Computed values

Ni segregated to the coincidence interface between Ru(0001) and TiN(001), substituting for Ru 1.2 Å from the interface plane, one solute atom per 1.01 nm², matched at 16:11 surface cells, rotated by 4.3°, TiN strained by 3.1% and -0.2% by DFT (r2SCAN) (remark: not checked against measurements; an idealized interface, with no sites tried inside the TiN) => solute segregation energy, referenced to a substitutional site in bulk Ru (negative values favour segregation) -0.57 eV
Nb at the Σ13 (31-40)[0001] symmetric tilt grain boundary in hcp Ru, substituting on the most open Ru site, one solute atom per 0.83 nm² by DFT (r2SCAN) (remark: this method missed its lab check) => solute segregation energy, referenced to a substitutional site in bulk Ru (negative values favour segregation) -1.01 eV